Computed values

We ran HSE06 on Ga2S2Te (space group Cc) (+3% uniaxial strain along [100]) and found that its longest S–neighbour distance in the first coordination sphere is 2.380 Å and its strain averaged over the two transverse directions is -0.478 %.